Calculations on a freestanding sheet of HfSTe (2L, θ = 180°, S atop Hf) with r2SCAN yield a valence band maximum below the vacuum level of 5.46 eV.

Calculations on a freestanding sheet of PtS2 (two stacked monolayers, same orientation, sulfur above deeper-lying sulfur) with PBE yield a valence band maximum below the vacuum level of 5.52 eV.